Relaxed structures from a DFT study of Si on N's site in Al7BN8 (Cm)

They can include metastable forms and reference structures, such as a clean host or a free molecule. Learned potentials proposed many of the starting structures, and made any amorphous part.

A periodic cell (Al42B6N47Si, charge -1), relaxed in r2SCAN with forces of up to 0.13 eV/Å left:
96
Lattice="9.7657 0 0.0055 4.8829 -9.1373 0.0027 -0.0177 0 -10.5579" pbc="T T T"
N 8.008 -3.07 -10.551
N 12.889 -6.068 -10.548
Al 0.001 0 -10.497
N 3.104 0 -10.516
Al 4.979 0 -10.54
N 5.487 -7.558 -9.702
N 10.377 -7.593 -9.674
Al 12.232 -7.566 -9.686
Al 7.348 -1.572 -9.689
N 10.371 -1.578 -9.697
N 5.494 -1.543 -9.677
Al 7.37 -7.637 -9.616
Al 2.48 -4.595 -9.644
N 10.366 -4.628 -9.636
N 5.483 -4.509 -9.639
Al 7.363 -4.545 -9.641
Al 2.489 -1.502 -9.618
Al 4.783 -7.363 -7.973
Al 9.666 -1.773 -7.969
Al 9.951 -7.63 -7.862
Al 9.819 -4.627 -7.858
Al 4.935 -4.511 -7.861
Al 5.07 -1.507 -7.865
N 8.069 -7.707 -7.818
N 12.686 -7.386 -7.841
N 3.026 -4.665 -7.812
N 7.911 -4.475 -7.808
N 7.802 -1.752 -7.844
N 3.189 -1.435 -7.821
Al 7.376 -6.126 -6.996
N 10.583 -6.091 -6.987
B 12.18 -6.066 -7.008
N 5.535 -5.987 -7.008
B 7.297 -3.073 -7.009
N 10.419 -3.148 -7.006
Al 2.493 -3.014 -6.999
N 5.7 -3.045 -6.99
Si 0.791 0.001 -7.03
B 2.734 -0.002 -7.022
N 5.651 0.001 -6.992
Al 7.54 -0.001 -6.981
N 12.749 -6.089 -5.394
N 7.866 -3.05 -5.398
N 3.123 -0.002 -5.361
Al 4.887 -6.119 -5.286
N 7.991 -6.106 -5.257
Al 9.867 -6.088 -5.252
N 3.108 -3.033 -5.259
Al 4.984 -3.05 -5.255
Al 9.77 -3.019 -5.284
Al 4.99 -0.001 -5.267
N 7.901 0 -5.155
Al 9.744 0 -4.987
Al 7.378 -7.611 -4.366
N 5.487 -4.594 -4.368
Al 7.366 -4.606 -4.381
Al 2.484 -4.534 -4.384
N 10.37 -4.543 -4.366
Al 2.495 -1.529 -4.369
N 10.377 -7.607 -4.331
Al 12.234 -7.609 -4.327
N 5.495 -1.53 -4.333
Al 7.352 -1.529 -4.329
N 5.491 -7.554 -4.245
N 10.374 -1.583 -4.243
Al 9.827 -7.603 -2.57
Al 4.954 -4.551 -2.601
Al 9.836 -4.587 -2.599
Al 4.944 -1.535 -2.572
N 12.802 -7.734 -2.484
Al 4.956 -7.604 -2.499
N 7.919 -7.495 -2.505
N 7.922 -4.697 -2.534
N 3.041 -4.443 -2.537
N 3.035 -1.646 -2.508
Al 9.84 -1.534 -2.498
N 7.921 -1.406 -2.487
N 5.717 -6.051 -1.735
B 7.338 -6.089 -1.718
N 10.421 -6.089 -1.719
Al 12.259 -6.076 -1.706
B 2.456 -3.051 -1.72
Al 7.376 -3.064 -1.708
N 10.6 -3.085 -1.733
N 5.539 -3.048 -1.722
N 0.654 0 -1.673
Al 2.491 -0.001 -1.686
N 5.701 0.001 -1.735
B 7.339 -0.001 -1.705
N 7.869 -6.089 -0.123
N 2.986 -3.051 -0.126
N 7.878 -0.001 -0.103
Al 9.756 -6.104 -0.008
Al 5.018 -6.033 -0.011
Al 9.902 -3.103 -0.008
Al 4.873 -3.034 -0.011

A periodic cell (Al42B6N47Si, charge +1, atomic moments summing to 1 μB), relaxed in r2SCAN with forces of up to 0.13 eV/Å left:
96
Lattice="9.7657 0 0.0055 4.8829 -9.1373 0.0027 -0.0177 0 -10.5579" pbc="T T T"
Al 4.872 -9.135 -10.54
N 7.986 -9.136 -10.518
Al 9.859 -9.135 -10.543
N 12.904 -6.084 -10.537
N 8.022 -3.05 -10.54
N 5.493 -7.604 -9.653
N 10.36 -7.587 -9.667
Al 12.205 -7.578 -9.707
Al 7.319 -1.558 -9.711
N 5.474 -1.546 -9.67
Al 7.398 -7.631 -9.627
Al 2.485 -4.601 -9.647
N 10.368 -4.606 -9.625
N 5.485 -4.527 -9.628
Al 7.368 -4.534 -9.645
Al 2.514 -1.503 -9.63
N 10.375 -1.529 -9.649
Al 4.71 -7.305 -8.016
Al 9.588 -1.829 -8.012
Al 9.943 -7.611 -7.86
Al 4.946 -4.524 -7.853
Al 5.06 -1.519 -7.863
N 8.057 -7.707 -7.811
N 12.669 -7.434 -7.833
N 3.031 -4.687 -7.801
Al 9.829 -4.61 -7.85
N 7.915 -4.448 -7.8
N 7.781 -1.704 -7.839
N 3.173 -1.426 -7.812
Si 0.886 -0.002 -7.074
B 7.682 -9.133 -7.012
N 10.473 -9.134 -6.984
N 5.539 -6.054 -7.002
Al 7.398 -6.109 -6.991
N 10.588 -6.071 -6.981
B 12.176 -6.051 -6.979
N 5.7 -3.061 -6.983
B 7.29 -3.083 -6.983
N 10.421 -3.079 -6.999
Al 2.514 -3.025 -6.992
Al 7.433 0.001 -6.978
N 7.983 -9.135 -5.367
N 12.748 -6.088 -5.398
N 7.864 -3.046 -5.402
Al 4.88 -6.091 -5.271
N 7.994 -6.094 -5.256
N 3.112 -3.039 -5.258
Al 9.762 -3.043 -5.269
Al 9.851 -9.135 -5.25
N 12.785 -9.136 -5.187
Al 9.866 -6.085 -5.243
Al 4.983 -3.048 -5.245
Al 14.578 -9.136 -4.944
Al 7.402 -7.596 -4.361
N 5.49 -4.592 -4.361
Al 7.368 -4.604 -4.368
Al 2.485 -4.53 -4.37
N 10.372 -4.541 -4.358
Al 2.52 -1.538 -4.364
N 5.501 -7.574 -4.313
N 10.37 -7.609 -4.33
Al 12.22 -7.603 -4.331
N 10.385 -1.56 -4.311
N 5.487 -1.523 -4.333
Al 7.338 -1.532 -4.333
Al 9.832 -7.599 -2.561
Al 9.835 -4.586 -2.587
Al 4.953 -4.548 -2.59
Al 4.949 -1.533 -2.563
N 12.808 -7.732 -2.504
Al 4.958 -7.605 -2.53
N 7.919 -7.489 -2.507
N 7.923 -4.699 -2.525
N 3.041 -4.436 -2.528
N 3.036 -1.647 -2.511
Al 9.843 -1.528 -2.528
N 7.927 -1.405 -2.507
N 5.541 -9.135 -1.698
N 10.593 -9.134 -1.734
B 12.222 -9.136 -1.718
N 5.716 -6.07 -1.744
B 7.342 -6.089 -1.725
N 10.428 -6.083 -1.71
Al 12.266 -6.074 -1.702
Al 7.382 -3.061 -1.705
N 10.599 -3.062 -1.741
B 2.459 -3.047 -1.729
N 5.544 -3.049 -1.713
Al 2.499 0.001 -1.692
N 7.862 -6.083 -0.12
N 2.978 -3.053 -0.122
N 7.876 0 -0.118
Al 5.035 -6.051 -0.013
Al 9.754 -6.089 -0.005
Al 9.918 -3.082 -0.011
Al 4.869 -3.045 -0.008

A periodic cell (Al42B6N47Si, charge +3), relaxed in r2SCAN with forces of up to 0.21 eV/Å left:
96
Lattice="9.7657 0 0.0055 4.8829 -9.1373 0.0027 -0.0177 0 -10.5579" pbc="T T T"
Al 4.862 -9.115 -10.518
N 7.993 -9.119 -10.499
Al 9.871 -9.12 -10.542
Al 5.027 -6.088 -10.541
N 12.92 -6.121 -10.53
Al 9.917 -3.062 -10.524
N 8.044 -3 -10.502
Al 2.599 -1.602 -9.819
Al 12.229 -7.6 -9.687
N 5.407 -1.559 -9.663
Al 7.264 -1.537 -9.694
N 5.53 -7.648 -9.564
Al 7.426 -7.582 -9.623
N 10.369 -7.577 -9.647
Al 2.495 -4.647 -9.648
N 10.375 -4.594 -9.604
N 5.488 -4.545 -9.622
Al 7.368 -4.507 -9.641
N 10.444 -1.428 -9.443
N 3 -1.774 -7.981
Al 9.981 -7.564 -7.852
Al 4.781 -7.44 -7.923
Al 4.934 -4.591 -7.853
Al 9.45 -1.911 -7.89
Al 4.932 -1.568 -7.868
N 12.72 -7.537 -7.802
N 8.102 -7.427 -7.77
N 3.039 -4.811 -7.794
Al 9.818 -4.647 -7.841
N 7.901 -4.358 -7.788
N 7.696 -1.672 -7.816
Si 1.631 -0.687 -7.663
N 5.546 -6.12 -6.968
N 10.63 -6.078 -6.953
Al 2.471 -3.247 -6.969
N 5.645 -3.085 -6.987
B 7.237 -3.059 -6.973
N 10.385 -3.138 -6.953
N 5.466 -0.017 -7.013
Al 7.316 -0.022 -6.978
B 7.652 -8.496 -6.872
B 12.21 -6.074 -6.943
Al 7.381 -5.92 -6.921
N 7.886 -8.961 -5.442
N 12.753 -6.083 -5.382
N 7.834 -3.014 -5.389
Al 9.801 -9.097 -5.257
N 12.835 -9.13 -5.255
N 3.101 -3.028 -5.267
Al 4.871 -6.079 -5.242
Al 9.885 -6.065 -5.212
N 8.008 -6.019 -5.214
Al 9.736 -3.058 -5.222
Al 4.974 -3.043 -5.234
Al 0.012 -0.018 -5.147
N 5.49 -7.605 -4.359
Al 2.499 -1.526 -4.379
N 5.449 -1.479 -4.358
N 10.387 -1.533 -4.357
N 10.378 -7.613 -4.336
Al 12.245 -7.617 -4.34
Al 7.371 -7.482 -4.299
N 5.486 -4.583 -4.342
Al 7.362 -4.55 -4.314
Al 2.488 -4.525 -4.342
N 10.378 -4.527 -4.318
Al 7.329 -1.489 -4.343
Al 9.849 -7.589 -2.556
Al 4.959 -4.551 -2.568
Al 4.948 -1.52 -2.566
Al 9.843 -1.501 -2.553
N 12.806 -7.746 -2.512
Al 4.946 -7.628 -2.549
N 7.927 -7.461 -2.49
N 7.923 -4.676 -2.487
Al 9.835 -4.572 -2.549
N 3.041 -4.44 -2.53
N 3.035 -1.614 -2.533
N 7.925 -1.381 -2.523
Al 7.386 -9.106 -1.694
N 10.595 -9.128 -1.727
B 12.223 -9.135 -1.732
N 5.716 -6.091 -1.731
B 7.347 -6.064 -1.703
N 10.441 -6.077 -1.698
Al 12.279 -6.09 -1.698
B 2.464 -3.091 -1.75
N 5.563 -3.037 -1.718
Al 7.404 -3.026 -1.691
N 10.597 -3.027 -1.712
N 0.661 0 -1.669
N 2.985 -3.126 -0.204
N 7.867 -6.056 -0.109
N 7.873 -0.013 -0.105
Al 9.766 -6.077 -0.003
Al 4.886 -3.083 -0.028

A periodic cell (Al42B6N47Si, atomic moments summing to 0.5 μB), relaxed in r2SCAN with forces of up to 0.37 eV/Å left:
96
Lattice="9.7657 0 0.0055 4.8829 -9.1373 0.0027 -0.0177 0 -10.5579" pbc="T T T"
N 8.016 -3.068 -10.551
Al 5.011 -6.061 -10.544
N 12.901 -6.085 -10.54
Al -0.004 -0.011 -10.515
N 3.104 -0.004 -10.516
Al 4.979 -0.004 -10.542
N 10.371 -7.596 -9.668
Al 12.223 -7.578 -9.69
N 5.487 -1.55 -9.676
Al 7.338 -1.575 -9.7
N 10.373 -1.57 -9.689
N 5.483 -7.605 -9.619
Al 7.385 -7.643 -9.612
Al 2.482 -4.604 -9.649
N 10.367 -4.623 -9.639
N 5.484 -4.523 -9.631
Al 7.366 -4.544 -9.644
Al 2.499 -1.512 -9.627
Al 9.649 -1.805 -7.983
Al 9.941 -7.627 -7.861
Al 4.747 -7.316 -7.916
Al 9.825 -4.629 -7.859
Al 4.94 -4.503 -7.855
Al 5.065 -1.516 -7.868
N 8.055 -7.714 -7.809
N 12.678 -7.416 -7.829
N 3.03 -4.681 -7.812
N 7.916 -4.467 -7.81
N 7.797 -1.74 -7.846
N 3.187 -1.437 -7.819
Si 0.828 -0.031 -7.076
Al 7.384 -6.113 -6.99
N 10.585 -6.091 -6.987
B 12.175 -6.068 -6.995
N 5.54 -5.979 -6.986
B 7.295 -3.073 -7.005
N 10.422 -3.141 -7.003
Al 2.502 -3.028 -6.998
N 5.704 -3.045 -6.986
B 2.759 -0.012 -7.022
N 5.618 -0.002 -6.992
Al 7.479 -0.013 -6.984
N 12.751 -6.089 -5.392
N 7.869 -3.043 -5.399
N 3.104 0.001 -5.372
Al 9.858 -9.135 -5.261
Al 4.888 -6.082 -5.266
N 7.997 -6.097 -5.255
Al 9.869 -6.083 -5.251
N 3.112 -3.035 -5.26
Al 9.767 -3.031 -5.285
N 12.792 -9.131 -5.178
Al 4.987 -3.044 -5.249
Al 14.602 -9.079 -4.986
Al 7.393 -7.597 -4.362
Al 7.371 -4.601 -4.375
Al 2.486 -4.53 -4.378
N 10.373 -4.538 -4.361
Al 2.511 -1.53 -4.372
N 10.371 -7.608 -4.333
Al 12.223 -7.604 -4.33
N 5.501 -7.54 -4.265
N 5.493 -4.58 -4.349
N 5.492 -1.519 -4.334
Al 7.348 -1.526 -4.337
N 10.378 -1.534 -4.318
Al 9.83 -7.603 -2.566
Al 4.954 -4.552 -2.583
Al 9.834 -4.589 -2.595
Al 4.947 -1.534 -2.57
N 12.804 -7.737 -2.496
Al 4.956 -7.6 -2.507
N 7.92 -7.495 -2.504
N 7.921 -4.702 -2.527
N 3.041 -4.444 -2.532
N 3.033 -1.646 -2.514
Al 9.846 -1.522 -2.533
N 7.928 -1.404 -2.503
N 10.6 -3.069 -1.755
N 5.539 -9.133 -1.684
N 5.716 -6.066 -1.719
B 7.34 -6.092 -1.714
N 10.425 -6.088 -1.716
Al 12.264 -6.079 -1.7
B 2.458 -3.053 -1.729
Al 7.38 -3.062 -1.709
N 5.543 -3.046 -1.718
Al 2.495 -0.002 -1.687
N 5.707 0.001 -1.735
B 7.341 -0.002 -1.713
N 7.863 -6.096 -0.118
N 2.983 -3.058 -0.131
N 7.88 -0.005 -0.109
Al 9.755 -6.104 -0.008
Al 9.91 -3.099 -0.022
Al 4.873 -3.045 -0.011

A periodic cell (Al42B6N47Si, charge +2, atomic moments summing to 0.5 μB), relaxed in r2SCAN with forces of up to 0.23 eV/Å left:
96
Lattice="9.7657 0 0.0055 4.8829 -9.1373 0.0027 -0.0177 0 -10.5579" pbc="T T T"
N 12.902 -6.114 -10.544
N 7.984 -3.045 -10.535
N 3.094 0 -10.494
Al 4.968 -0.003 -10.538
Al 2.442 -1.569 -9.764
N 5.509 -7.645 -9.657
Al 12.235 -7.603 -9.696
Al 2.478 -4.635 -9.665
Al 7.343 -4.53 -9.653
Al 7.269 -1.558 -9.705
N 10.317 -1.561 -9.695
Al 7.399 -7.618 -9.609
N 10.366 -7.596 -9.645
N 10.358 -4.614 -9.631
N 5.468 -4.549 -9.64
N 5.408 -1.559 -9.642
Al 4.85 -7.506 -7.97
Al 9.538 -1.873 -8.044
Al 4.929 -4.589 -7.87
Al 9.813 -4.643 -7.865
N 2.896 -1.608 -7.921
Al 4.885 -1.529 -7.861
Al 9.989 -7.585 -7.845
N 12.762 -7.529 -7.819
N 3.031 -4.764 -7.808
N 7.892 -4.382 -7.807
N 7.758 -1.686 -7.838
N 8.113 -7.499 -7.706
Si 1.509 -0.505 -7.31
N 5.551 -6.126 -7.006
N 10.64 -6.081 -6.977
B 12.228 -6.066 -6.968
Al 2.453 -3.181 -6.986
N 5.643 -3.065 -7.012
N 10.371 -3.125 -7.002
B 7.259 -3.041 -7.009
N 5.514 -0.023 -6.992
Al 7.365 -0.033 -6.998
Al 7.385 -5.94 -6.934
B 7.685 -8.464 -6.644
N 12.778 -6.069 -5.401
N 7.846 -3.014 -5.407
N 12.883 -9.131 -5.265
N 8.037 -8.936 -5.262
Al 4.892 -6.084 -5.276
N 3.114 -3.005 -5.278
Al 4.992 -3.033 -5.252
Al 9.748 -3.049 -5.267
Al 9.897 -9.09 -5.216
Al 9.909 -6.07 -5.234
N 8.021 -6.024 -5.218
Al 0.07 -0.034 -5.14
N 5.518 -7.596 -4.367
Al 12.296 -7.605 -4.354
N 5.495 -4.583 -4.365
Al 2.5 -4.512 -4.363
N 10.389 -4.526 -4.356
Al 2.531 -1.508 -4.354
N 10.442 -7.585 -4.325
Al 7.372 -4.544 -4.337
N 10.409 -1.557 -4.34
N 5.498 -1.494 -4.345
Al 7.369 -1.494 -4.349
Al 7.399 -7.464 -4.246
Al 4.956 -7.625 -2.564
Al 9.869 -7.593 -2.559
Al 4.96 -4.551 -2.586
Al 9.842 -4.587 -2.588
Al 4.954 -1.528 -2.567
Al 9.852 -1.521 -2.558
N 12.82 -7.742 -2.519
N 7.944 -7.454 -2.456
N 7.928 -4.682 -2.508
N 3.047 -4.44 -2.539
N 3.045 -1.626 -2.518
N 7.933 -1.396 -2.523
N 5.72 -6.087 -1.751
N 10.595 -3.063 -1.76
Al 7.388 -9.119 -1.682
N 10.591 -9.135 -1.728
B 7.35 -6.083 -1.695
N 10.44 -6.08 -1.705
Al 12.277 -6.087 -1.712
B 2.456 -3.079 -1.742
N 5.544 -3.043 -1.718
Al 7.38 -3.044 -1.708
N 0.668 0.001 -1.719
B 7.342 -0.002 -1.726
N 2.965 -3.096 -0.173
N 7.865 -6.081 -0.096
N 7.856 -0.017 -0.131
Al 5.027 -6.086 -0.008
Al 9.76 -6.1 -0.006
Al 4.856 -3.066 -0.018
Al 9.874 -3.112 -0.042
Al 9.753 -0.016 -0.012

A periodic cell (Al42B6N47Si, charge +5), relaxed in r2SCAN with forces of up to 0.25 eV/Å left:
96
Lattice="9.7657 0 0.0055 4.8829 -9.1373 0.0027 -0.0177 0 -10.5579" pbc="T T T"
Al 9.857 -3.055 -10.551
Al 4.842 -3.128 -10.514
N 7.991 -3.093 -10.523
N 3.151 -0.073 -10.541
Al 5.015 -0.072 -10.529
N 12.996 -6.104 -10.339
Al 7.48 -4.689 -9.816
Al 7.466 -7.737 -9.653
Al 12.243 -7.728 -9.733
Al 12.074 -4.553 -9.679
N 10.393 -7.634 -9.612
N 10.251 -4.628 -9.64
N 5.488 -1.626 -9.609
Al 7.345 -1.615 -9.649
Al 2.495 -1.519 -9.634
N 10.364 -1.516 -9.589
N 5.564 -7.71 -9.525
N 5.463 -4.681 -9.526
Al 4.011 -5.929 -8.444
N 13.092 -7.728 -8.023
N 7.846 -4.898 -7.987
Al 9.715 -4.598 -7.86
Al 9.747 -1.626 -7.877
Al 5.016 -1.514 -7.852
Si 5.075 -8.003 -7.839
N 8.001 -7.944 -7.777
Al 9.929 -7.625 -7.834
Al 6.036 -4.481 -7.779
N 3.085 -1.419 -7.753
N 2.826 -4.746 -7.746
N 7.887 -1.652 -7.71
N 5.475 -6.284 -7.128
N 10.483 -9.126 -6.971
Al 12.318 -9.077 -6.967
Al 7.444 -6.39 -6.961
N 10.38 -3.066 -6.993
B 2.996 -0.1 -6.978
N 10.52 -6.061 -6.923
Al 2.479 -3.039 -6.947
N 5.814 -2.927 -6.88
B 11.952 -5.716 -6.701
B 7.274 -2.579 -6.667
N 3.034 -0.032 -5.456
N 12.675 -6.029 -5.395
N 7.877 -2.963 -5.35
Al 4.831 -6.096 -5.316
N 7.967 -6.111 -5.258
Al 4.92 -9.131 -5.167
N 12.857 -9.096 -5.218
Al 9.824 -6.092 -5.158
N 3.108 -3.062 -5.238
Al 4.962 -3.047 -5.185
Al 9.777 -3.03 -5.242
Al 4.965 -0.004 -5.223
N 5.492 -7.588 -4.415
Al 7.383 -7.612 -4.358
N 5.481 -4.624 -4.4
Al 7.359 -4.606 -4.359
Al 2.52 -1.562 -4.35
N 10.405 -1.515 -4.376
N 10.37 -7.631 -4.318
Al 12.224 -7.604 -4.305
Al 2.459 -4.499 -4.27
N 10.348 -4.53 -4.324
N 5.489 -1.512 -4.306
Al 7.356 -1.445 -4.265
Al 4.957 -7.664 -2.607
N 7.942 -7.54 -2.55
Al 4.964 -4.583 -2.593
Al 9.861 -1.527 -2.565
N 12.824 -7.741 -2.481
Al 9.866 -7.643 -2.537
N 7.926 -4.741 -2.529
Al 9.84 -4.605 -2.539
N 3.052 -4.465 -2.465
N 3.035 -1.691 -2.507
Al 4.949 -1.578 -2.524
N 7.942 -1.418 -2.49
B 7.379 -6.173 -1.802
N 5.734 -6.14 -1.808
N 10.474 -6.118 -1.68
B 2.451 -3.055 -1.713
N 5.54 -3.106 -1.668
Al 7.38 -3.081 -1.709
N 10.594 -3.056 -1.722
B 7.349 -0.069 -1.705
N 0.679 -0.006 -1.708
Al 2.52 -0.037 -1.708
N 5.728 -0.044 -1.71
Al 12.315 -6.107 -1.642
N 7.858 -6.223 -0.214
Al 5.207 -6.183 -0.076
N 2.962 -3.078 -0.076
N 7.885 -0.084 -0.146
Al 9.765 -6.162 -0.012
Al 9.774 -0.057 -0.01

A periodic cell (Al42B6N47Si, charge +4, atomic moments summing to 0.5 μB), relaxed in r2SCAN with forces of up to 0.19 eV/Å left:
96
Lattice="9.7657 0 0.0055 4.8829 -9.1373 0.0027 -0.0177 0 -10.5579" pbc="T T T"
Al 4.852 -3.134 -10.517
N 8 -3.106 -10.536
N 3.151 -0.073 -10.534
Al 5.014 -0.071 -10.526
N 13 -6.13 -10.338
Al 7.476 -4.696 -9.816
Al 12.256 -7.741 -9.714
N 10.287 -4.649 -9.651
Al 12.12 -4.582 -9.656
Al 7.344 -1.631 -9.656
N 10.391 -1.588 -9.669
Al 2.5 -1.541 -9.652
Al 7.453 -7.741 -9.632
N 10.4 -7.64 -9.606
N 5.484 -1.626 -9.61
N 5.557 -7.725 -9.491
N 5.493 -4.659 -9.546
Al 4.075 -6.009 -8.328
N 13.063 -7.746 -7.988
N 7.86 -4.879 -7.996
Al 9.73 -1.626 -7.958
Al 9.718 -4.594 -7.876
Al 5.003 -1.501 -7.852
Si 5.015 -8.264 -7.835
N 7.994 -7.922 -7.766
Al 9.916 -7.612 -7.829
Al 6.036 -4.439 -7.782
N 3.074 -1.412 -7.756
N 2.841 -4.762 -7.75
N 7.858 -1.681 -7.732
N 5.485 -6.095 -7.066
N 10.468 -9.118 -6.971
Al 12.3 -9.105 -6.962
Al 7.378 -6.363 -6.964
N 10.372 -3.054 -7.021
Al 2.472 -3.045 -6.961
B 2.983 -0.084 -6.978
N 10.522 -6.056 -6.927
N 5.794 -2.896 -6.868
B 11.956 -5.719 -6.697
B 7.258 -2.58 -6.672
N 12.68 -6.022 -5.381
N 7.874 -2.96 -5.351
N 3.034 -0.019 -5.45
Al 4.848 -6.062 -5.306
N 7.966 -6.105 -5.262
Al 9.777 -3.007 -5.266
Al 4.948 -9.058 -5.231
Al 9.845 -9.13 -5.219
N 12.859 -9.095 -5.221
Al 9.819 -6.083 -5.171
N 3.101 -3.05 -5.244
Al 4.956 -3.036 -5.178
Al 7.373 -7.595 -4.351
N 5.49 -7.548 -4.37
N 5.483 -4.592 -4.364
Al 7.358 -4.6 -4.362
Al 2.505 -1.548 -4.358
N 10.395 -1.477 -4.404
N 10.373 -7.619 -4.32
Al 12.234 -7.603 -4.312
Al 2.458 -4.492 -4.278
N 10.345 -4.517 -4.34
N 5.49 -1.498 -4.302
Al 7.365 -1.438 -4.271
Al 4.953 -7.657 -2.587
Al 4.968 -4.586 -2.573
Al 9.838 -4.61 -2.557
Al 9.863 -1.516 -2.587
N 12.817 -7.747 -2.476
Al 9.866 -7.642 -2.541
N 7.943 -7.543 -2.545
N 7.926 -4.744 -2.528
N 3.053 -4.469 -2.469
N 3.034 -1.689 -2.514
Al 4.949 -1.572 -2.525
N 7.944 -1.418 -2.493
B 7.375 -6.179 -1.781
N 5.734 -6.139 -1.77
N 10.6 -3.065 -1.758
N 10.475 -6.119 -1.685
B 2.455 -3.069 -1.721
N 5.546 -3.096 -1.671
Al 7.385 -3.081 -1.714
B 7.355 -0.066 -1.704
N 0.679 -0.007 -1.705
Al 2.518 -0.038 -1.701
N 5.729 -0.04 -1.708
Al 12.319 -6.111 -1.634
N 7.867 -6.235 -0.207
N 2.979 -3.101 -0.086
N 7.888 -0.095 -0.141
Al 5.186 -6.187 -0.036
Al 9.771 -6.171 -0.011
Al 9.889 -3.098 -0.029
Al 9.784 -0.083 0.004

A periodic cell (Al42B6N47Si, charge +5), relaxed in r2SCAN with forces of up to 0.20 eV/Å left:
96
Lattice="9.7657 0 0.0055 4.8829 -9.1373 0.0027 -0.0177 0 -10.5579" pbc="T T T"
Al 9.862 -9.135 -10.537
Al 4.964 -6.087 -10.518
Al 9.848 -3.048 -10.515
N 5.478 -7.673 -9.663
Al 7.364 -7.634 -9.699
N 10.349 -7.579 -9.673
Al 12.215 -7.604 -9.677
N 5.467 -1.554 -9.676
Al 2.483 -1.501 -9.701
Al 7.332 -1.53 -9.681
N 10.362 -1.461 -9.66
Al 12.241 -4.667 -9.607
N 10.369 -4.584 -9.635
N 5.485 -4.55 -9.636
Al 7.358 -4.466 -9.604
N 7.97 -7.776 -7.868
Al 9.933 -7.586 -7.89
Al 4.839 -7.526 -7.934
Al 4.949 -4.596 -7.87
Al 9.835 -4.539 -7.868
Al 9.722 -1.609 -7.931
Al 5.052 -1.549 -7.894
N 3.088 -1.364 -7.871
N 12.753 -7.484 -7.812
N 3.036 -4.712 -7.802
N 7.922 -4.426 -7.797
N 7.87 -1.652 -7.817
B 3.004 -0.003 -7.174
N 10.48 -9.136 -7.038
N 5.546 -6.141 -7.01
Al 7.389 -6.086 -7.031
N 10.591 -6.049 -7.023
B 12.196 -6.044 -6.999
Al 2.507 -3.052 -7.035
N 5.707 -3.085 -7.025
B 7.314 -3.096 -7
N 10.429 -2.994 -7.008
Al 7.43 0 -6.998
N 3.072 -0.004 -5.668
Si 0.12 -0.002 -5.5
N 12.729 -6.082 -5.403
N 7.846 -3.058 -5.408
Al 4.851 -6.121 -5.302
N 8.015 -6.056 -5.311
Al 9.885 -6.033 -5.292
N 3.135 -3.083 -5.315
Al 5.003 -3.105 -5.294
Al 9.735 -3.019 -5.302
Al 4.965 -0.001 -5.343
N 8.106 0 -5.155
Al 7.518 -7.655 -4.636
Al 2.634 -1.489 -4.633
N 5.508 -7.746 -4.458
N 10.397 -1.396 -4.462
N 10.321 -7.619 -4.428
Al 12.16 -7.57 -4.411
N 5.476 -4.654 -4.352
Al 7.36 -4.613 -4.362
Al 2.477 -4.526 -4.366
Al 7.281 -1.569 -4.412
N 5.44 -1.518 -4.428
N 10.357 -4.484 -4.349
Al 13.867 -9.129 -3.097
N 7.856 -7.68 -2.805
N 2.966 -1.488 -2.793
Al 9.767 -7.609 -2.652
Al 4.884 -1.533 -2.652
N 12.681 -7.822 -2.587
Al 5.995 -7.43 -2.629
Al 9.817 -4.619 -2.581
Al 4.935 -4.519 -2.586
Al 1.092 -1.709 -2.634
N 7.812 -1.319 -2.593
N 7.915 -4.609 -2.463
N 3.033 -4.531 -2.47
N 5.577 -9.136 -1.863
N 10.395 -6.141 -1.756
N 5.517 -2.998 -1.758
Al 2.691 -0.008 -1.758
N 5.568 0 -1.766
B 12.026 -9.132 -1.713
Al 12.255 -6.22 -1.717
N 5.813 -5.922 -1.657
N 10.689 -3.213 -1.655
Al 7.377 -2.914 -1.718
B 7.29 -5.589 -1.464
B 2.412 -3.531 -1.48
N 12.694 -9.135 -0.18
N 7.877 -5.998 -0.122
N 2.996 -3.133 -0.127
Al 9.723 0.001 -0.085
N 8.005 -9.136 -0.02
Al 9.786 -6.071 -0.019
N 12.893 -6.127 0.005
Al 4.905 -3.063 -0.022
N 8.01 -3.007 0.004
